Calculated properties

crystal  symmetry  theory  enthalpy of mixing ΔH_mix from the P1 end members Cu₂ZnSiTe₄ and Cu₂ZnSiSe₄ [meV/atom]
Cu₄Zn₂Si₂Te₇Se  P1  PBEsol  7.457